First-principles data

Calculations on the (110) surface of ScNbCo2 in P4/mmm (6.4 Å film) with PBEsol yield a density of states within about 0.2 eV of the Fermi level of 0.725 states/eV per atom, a spin polarisation near the Fermi level of -7.03 % and a largest spin moment on one atom of 0.505 μB.
With HSE06, we obtain for bismuth cobaltate(100) in Pnma (10.9 Å thick film) an ionization energy of 5.80 eV.
With r2SCAN, we obtain for Ga on the Si site (site 2 of 2) in pseudowollastonite-type strontium metasilicate (substituted fraction x = 1/6) a lattice constant a of 12.43 Å, a lattice constant b of 7.227 Å, a lattice constant c of 10.91 Å, a mean distance from the doped site to its 4 nearest neighbours of 1.830 Å and a change in volume per atom of 1.902 %.
With RS-DDH, we obtain for P on the S site in In6Se5S in P3m1 (substituted fraction x = 1/4) a net spin moment of the cell of 1 μB and a largest spin moment on one atom of 0.217 μB.